Simulation summary

Crystal  Symmetry  Functional  Remark  Highest zone-center phonon [cm-1]
BaCu2S2  I4/mmm  MACE-MPA-0 (machine-learned potential)  without LO-TO splitting  256